Simulation summary

| compound | symmetry | theory | result |
|---|---|---|---|
| GdSI | Pmmn, orthorhombic | r2SCAN+rVV10 | share of the positive part of the expansion at 300 K that modes with a negative Grüneisen parameter cancel, by r2SCAN 1 %; lowest thermal expansion in any direction at 300 K by r2SCAN 0.2 10⁻⁶/K; highest thermal expansion in any direction at 300 K by r2SCAN 55.1 10⁻⁶/K |
| Cs2SnSe2S | C2/m, monoclinic | r2SCAN+rVV10 | share of the positive part of the expansion at 300 K that modes with a negative Grüneisen parameter cancel, by r2SCAN 3 % |